- SrTiPt2Zn (space group I-4m2): r²SCAN plasma frequency 2.92 eV, rms Fermi velocity 2.66 ×10⁵ m/s, resistivity times mean free path 17.0 ×10⁻¹⁶ Ω m², lowest plasma frequency 2.38 eV, highest plasma frequency 3.16 eV, resistivity times mean free path along best axis 14.6 ×10⁻¹⁶ Ω m²
- CuPt3Ba2Sb4 (space group P-4m2, #115): r²SCAN volume 24.2 Å³/atom
- Al3PdZr3Si2 (space group P-62m, #189): r²SCAN bulk modulus 141 GPa
- Pd2Fe (space group I4/mmm, #139): r²SCAN field gradient Vzz (Fe) 2.96 ×10²¹ V/m², field gradient's asymmetry (Fe) 0.00, field gradient Vzz (Pd) 3.60 ×10²¹ V/m², field gradient's asymmetry (Pd) 0.00, quadrupole coupling size (Pd) 57.5 MHz, highest NQR line (Pd) 17.3 MHz
- Ca2ICl3 (space group C2/m): r2SCAN+rVV10 hole mass (along b) 0.43 m_e, hole mass (at 4° from the normal to the ab plane) 21 m_e
- FrZnGaF6 (space group Imma): r²SCAN distance to the next valence band 0.70 eV
- BaKHI2 (space group P4/nmm, #129): r2SCAN+rVV10 formation energy -1.53 eV/atom
- Bi2SnMg8 (space group C2/m, #12): r²SCAN states at the Fermi level per eV per atom of its element (Sn 5s) 0.053, states at the Fermi level per eV per atom of its element (Sn 5p) 0.43, states at the Fermi level per eV per atom of its element (Bi 6s) 0.017, states at the Fermi level per eV per atom of its element (Bi 6p) 0.28
- Al2Ag2Y (space group I4/mmm, #139): r²SCAN permittivity at 633 nm (ε1) -7.1, permittivity at 633 nm (ε2) 7.6
- Ru2SeS3 (space group P2_1, #4): r²SCAN bulk modulus 172 GPa
- C28H22CuN8O6 (space group P-1, #2): r2SCAN+rVV10 elastic constant (C44) 8.9 GPa, elastic constant (C55) 21.1 GPa, elastic constant (C66) 11.8 GPa, elastic constant (C14) -4.0 GPa, elastic constant (C15) -22.8 GPa, elastic constant (C16) 17.3 GPa
- Al3Cr (space group C2/m, #12): r²SCAN log moment slope with log volume 1.54, hydrostatic bulk modulus 96.2 GPa